First-principles data

DFT-r2SCAN run on perfect-lattice bcc W, pulled normal to (112) at 0 K with the lateral lattice held and no shear, in its smallest cell, which allows no slip finished: mean lateral stress σ_lat at the normal-stress peak, tension positive = 35.0 GPa